formula; symmetry; theory; relaxation-time-normalized electrical conductivity of the undoped crystal parallel to the a axis at 300 K [×10¹⁸ per Ω m s]; relaxation-time-normalized electrical conductivity of the undoped crystal parallel to the a axis at 600 K [×10¹⁸ per Ω m s]; relaxation-time-normalized electrical conductivity of the undoped crystal parallel to the a axis at 900 K [×10¹⁸ per Ω m s]; relaxation-time-normalized electrical conductivity of the undoped crystal parallel to the c axis at 300 K [×10¹⁸ per Ω m s]; relaxation-time-normalized electrical conductivity of the undoped crystal parallel to the c axis at 600 K [×10¹⁸ per Ω m s]; relaxation-time-normalized electrical conductivity of the undoped crystal parallel to the c axis at 900 K [×10¹⁸ per Ω m s]
Sc₂SiS; R3̄m, rhombohedral; HSE06 + spin-orbit coupling; 240; 250; 250; 150; 150; 150